We ran DFT-HSE06 on O_N–B_Si in sinoite (Si2N2O) (lowest formation energy configuration for each q) (remark: the supercell may bias an open shell's anisotropy; not checked against measurements) and found that its dE_f/dε_∥ ((001) biaxial strain, tension positive, charge state +1, E_F = E_VBM) is 103 meV/% and its formation energy change per unit tensile strain under [100] uniaxial stress, q = +1, E_F at the valence band maximum is 62 meV/%.
We ran harmonic transition-state theory on RPBE//rev-vdW-DF2 on SiHCl3* → SiHCl2* + Cl* on Ta-precovered, Si-terminated TaSi2(10-12) (17.7 Ta/nm²) (slab area 1.53 × 10⁻¹⁴ cm² per cell) (remark: an adsorbed state may be short-lived; it may split as it lands; the layer has a lower arrangement that the search missed; the saddle is mainly another motion than the bond's breaking; further bonds break past the saddle) and found that its log₁₀ of the forward rate constant k_f (s⁻¹) at 200 °C is 11.3, its log₁₀ of the forward rate constant k_f (s⁻¹) at 300 °C is 11.5 and its log₁₀ of the forward rate constant k_f (s⁻¹) at 400 °C is 11.8.
When interstitial O near the interface of amorphous HfO2 on amorphous Al2O3 (0.9 Å into the amorphous HfO2 from interface 1, bonded to 1 Hf + 1 O at charge +2, bonded to 2 Al + 1 Hf at charge -2) is calculated with DFT-HSE06 (remark: one site in one model; includes a wider rearrangement of the stack; not converged with the cell's size; its depth differs with its charge; this method missed its lab check; includes rebonding), the ΔQ = (Σ m_i ΔR_i²)^½ between charge states 0 and -2 is 31.3 amu^½ Å.
We ran DD-PBE0 on HSE06 geometries on the point defect La_Hf in ferroelectric orthorhombic HfO2 (charge +2, spin 3/2, about C1 symmetry, nucleus: Hf with 7 O at 2.01 to 2.21 Å, 2.19 Å from the atom with the most spin) (remark: a lower, rearranged state exists; the ground state is unsure; the defect's images may have set the spin's place; the electron may be partly the host's own; the isotropic part lacks core polarization) and found that its isotropic hyperfine coupling constant of ¹⁷⁷Hf is -10.0 MHz and its ¹⁷⁷Hf anisotropic hyperfine parameter b (A∥ = a + 2b) is -0.24 MHz.
We ran HSE06 ΔSCF on r2SCAN+rVV10 geometries on an N atom (in H7NSi3; bonded to 3 Si) of reacted trisilylamine (split into H7NSi3 (on N) and 2 × H (on Ga)) on clean GaN(10-10) (adsorbate coverage of 1.01 per nm²) (remark: its lab check passed, but had no case like this; other products may be lower) and found that its binding energy E_b of the nitrogen 1s level with respect to the vacuum level of the surface without adsorbates (calibrated to one measured line) is 403.16 eV and its N 1s BE shift from the substrate signal is 1.37 eV.
We ran rev-vdW-DF2 on the band of the C-C stretch of CH3 bonded to C (mixed with the rock of CH3 bonded to C; the lower in wavenumber of 2 such; 3 modes per cell) at the reacting site after the step O-H* + Hf(OEt)4 → O-Hf(OEt)3* + EtOH on hydroxylated (101) face of α-cristobalite SiO2 with 4.9 OH nm⁻² present as single silanols (computational cell 1.6 nm² in area) (remark: the product may have lower forms) and found that its mean bond distance of the stretching bonds is 1.521 angstrom.
When gaseous NBr3 (name: nitrogen tribromide) is calculated with binary-encounter-Bethe (BEB) theory on G0W0 levels//ωB97X-D3(BJ) (remark: not checked against measurements), the total electron impact ionisation cross-section at 70 eV is 14.5 Å², the total electron impact ionisation cross-section at 100 eV is 13.7 Å², the total electron impact ionisation cross-section at 200 eV is 10.3 Å², the total electron impact ionisation cross-section at 500 eV is 5.84 Å² and the total electron impact ionisation cross-section at 1000 eV is 3.48 Å².
When Sb on Ti's site in Ti2CN (space group I41/amd) (an ordered alloy) is calculated with PBEsol on r2SCAN geometries (remark: not checked against measurements), the heat of solution of antimony (references: bulk Sb and bulk Ti) is 7.31 eV.
We ran PBEsol on rescaled r2SCAN geometries (VASP) on Ti on Al's site at the intrinsic stacking fault on (111) in AlN (space group F-43m, #216) (in the q = +1 charge state) (remark: not checked against measurements; uncertain by about 0.02 eV from the potential step across the fault) and found that its dopant segregation energy at the site closest to the fault plane, taken from the side of the polar fault with the lower dopant energy, negative values meaning segregation is favored is 0.235 eV and its dopant segregation energy at the most favorable site near the fault, taken from the side of the polar fault with the lower dopant energy, negative values meaning segregation is favored is 0.026 eV.
When the reaction GeH4(g) → GeH3* + H* (dissociative adsorption; GeH3 goes to the In atom and H to the As atom) at two bonded surface atoms (bare In and bare As) on clean InAs (110) (slab model with a 1.57 nm² lateral cell) is calculated with transition-state theory on ωB97M-V//r2SCAN+rVV10 (remark: r2SCAN+rVV10 missed its lab check on barriers), the log10(rate/s⁻¹) per free site from the gas at 1 Torr, 400 °C is -5.4, the log10(rate/s⁻¹) per free site from the gas at 1 Torr, 550 °C is -3.7, the log10(rate/s⁻¹) per free site from the gas at 1 Torr, 700 °C is -2.5, the log10 of the rate coefficient in s⁻¹ for crossing the barrier out of the adsorbed state at 400 °C is 1.2, the log10 of the rate coefficient in s⁻¹ for crossing the barrier out of the adsorbed state at 550 °C is 3.3 and the log10 of the rate coefficient in s⁻¹ for crossing the barrier out of the adsorbed state at 700 °C is 4.7.
We ran DFT-r2SCAN on the point defect Ru_Zn in B4 ZnO (total magnetic moment 1 μB for q = +3 and 0 μB for q = +2) (remark: one charge would lose its carrier to a band) and found that its ΔQ in the one-dimensional configuration coordinate diagram (+3/+2) is 2.05 amu^½ Å and its maximum atomic displacement between charge states +3 and +2 is 0.13 angstrom.
When a Zn atom (bonded to 5 O; 3.44 Å from the defect) at an O vacancy (charge +2; the missing O was bonded to 1 In and 2 Ga; nearest metals Ga at 2.0 Å, In at 2.6 Å, Zn at 2.8 Å, Ga at 2.8 Å and Ga at 3.2 Å) in low-density amorphous InGaZnO4 (5.24 g/cm³) is calculated with DFT-r2SCAN (remark: such values missed their lab check; a learned potential made the glass; includes a lasting rearrangement of the glass), the nuclear quadrupole coupling constant C_Q of ⁶⁷Zn is -13.7 MHz and the EFG asymmetry parameter η is 0.78.
When the reaction Ni(iPr-dad)2* → Ni(iPr-dad)* + iPr-dad* on Al/Ni-terminated NiAl(110) precovered with 4.9 C2H5 per nm² (1.64 nm² cell, iPr-dad: 1,4-diisopropyl-1,4-diazabutadiene) is calculated with RPBE//rev-vdW-DF2 (remark: a lower path may have been missed), the energy of the activated complex relative to the reactant in the gas phase is 3.15 eV.
We ran LC-ωPBE on a Si dangling bond (backed by three C) near the interface of SiO2 on the polar faces of 4H-SiC (0.8 Å into the 4H-SiC from interface 1, the Si face, (0001), of 4H-SiC against SiO2, total charge 0, reaction: Si• + H2S → Si-SH + H) (remark: one path at one site in one model; more than one step, with one saddle converged; not checked against measurements) and found that its E_TS relative to neutral DB + H2S(g) is 2.52 eV.
We ran DFT-r2SCAN on an O atom (bonded to 1 In, 1 Ga and 2 Zn; 3.81 Å from the defect) at an O vacancy (charge 0; the missing O was bonded to 1 In and 2 Ga; nearest metals In at 1.3 Å, Ga at 1.8 Å, Ga at 2.4 Å, In at 3.3 Å and Zn at 3.5 Å) in amorphous phase of In-Ga-Zn-O with 2:3:1 cation stoichiometry (remark: not checked against measurements; a learned potential made the glass; with the core hole its sign may differ) and found that its initial-state ΔBE(O 1s) vs. the O mean in the defect-free film is 0.42 eV and its change in the atom's initial-state O 1s binding energy on introducing the defect is 0.01 eV.
We ran DD-PBE0 on HSE06 geometries on the point defect Mn_Ge in diamond-cubic Ge (space group Fd-3m, #227) (at the measured lattice, charge -1, spin 2, about Cs symmetry, nucleus: Ge with 3 Ge at 2.42 to 2.46 Å and 1 Mn at 2.46 Å, 2.46 Å from the atom with the most spin, mean of 2 alike) (remark: the isotropic part lacks core polarization) and found that its ⁷³Ge Fermi contact hyperfine interaction is 4.25 MHz and its ⁷³Ge axial hyperfine parameter b (defined by A∥ = a + 2b) is 0.50 MHz.
When interstitial Ni in amorphous Y2Si2O7 (net charge +2, Fermi energy at midgap, cell average over ground-state sites) is calculated with PBEsol on r2SCAN geometries (remark: not checked against measurements; a learned potential made the glass), the E_sol vs. bulk Ni is 2.43 eV and the E_sol (ref. free Ni atom) is -3.03 eV.
When the recoil ejection of SiCl from the surface of Si0.5Ge0.5 (100) (2×1) dimer-reconstructed surface, one H per dimer atom, partly Cl-substituted (0.8 Cl/nm² in place of H) (SiCl recoiling as a unit along the outward normal, bound to the surface by 3 Si–Ge bonds, its Si initially 1.94 Å below the uppermost atom, 1.22 nm² supercell at 0 K) is calculated with DFT-r2SCAN (remark: Bader's method divides the host's own bonds unreliably), the q(Si) of the kicked atom (Bader partitioning, before recoil) is 0.93 e and the mean Bader charge on the bonded Ge neighbors before the kick is -0.12 e.
When an ordered monolayer of the silanetriol C8H20O3Si (O-H* + R-Si(OH)3 → O-Si(OH)2R* + H2O, R = octyl) on hydroxylated rutile SnO2(110), with 4.7 terminal OH and 4.7 bridging OH per nm² is calculated with BEEF-vdW on rev-vdW-DF2 geometries (remark: not checked against measurements; sensitive to the slab's thickness; the silanes aren't cross-linked; a small difference, which magnifies errors), the ΔE per added molecule (3.11 → 4.66 molecules/nm², ΔE < 0 favorable) is 0.5 eV.
We ran PBE0-D3(BJ) on r2SCAN+rVV10 geometries on the reaction In-O + H2S → In-SH + H-O of one molecule with one In-O bond in amorphous phase of In2O3 (at a typical 2.14 Å bond making In–O–In angles of 100° and 118°, target In bonded to 6 O, leaving O to 3 In) (remark: a learned potential made the glass) and found that its calculated band gap at Γ of the host cell before the molecule is added is 2.84 eV.
We ran DFT-r2SCAN on PtAl2 (space group Fm-3m) (fluorite-type structure, in shear on (001) along [110], other stresses relaxed) and found that its shear modulus G at small strain is 50 GPa.
When the conversion of surface-bound N2H4 to surface-bound NH2NH and one H adatom on Rh(211) with acac preadsorbed at an areal density of 1.7 nm⁻² (1.78 nm² cell, acac: acetylacetonate) is calculated with optB88-vdW//rev-vdW-DF2 (remark: the same calculation in rev-vdW-DF2 missed its lab check on clean surfaces' barriers; the clean surface's cell may differ in width), the transition-state destabilization relative to the clean surface, both energies referenced to the gas (positive = less stable) is 0.05 eV.
When a Zn atom (bonded to 4 O at 1.94 to 2.08 Å) in amorphous GaZnO_x (Ga/Zn = 2/1) (defect-free quenched configuration #3) is calculated with DFT-r2SCAN (remark: such values missed their lab check; a learned potential made the glass), the nuclear quadrupole coupling constant C_Q of ⁶⁷Zn is 12.6 MHz and the EFG asymmetry parameter η is 0.77.
We ran PBE0-D4//rev-vdW-DF2 on solid Ru(C10H16)(cod) (C10H16 has SMILES C=C[CH-]CCC(C)=C([CH2-])C) (molecular solid, SG Pbca, 8 f.u./cell) (remark: the same calculation in rev-vdW-DF2 missed its lab check on differences between like compounds) and found that its static energy of sublimation ΔE_sub, phonons and molecular vibrations excluded is 96.3 kJ/mol, its enthalpy of sublimation at 298 K, estimated as the static sublimation energy minus 2RT is 91.4 kJ/mol and its change in D4 dispersion energy on sublimation (static, gas minus crystal) is 115.4 kJ/mol.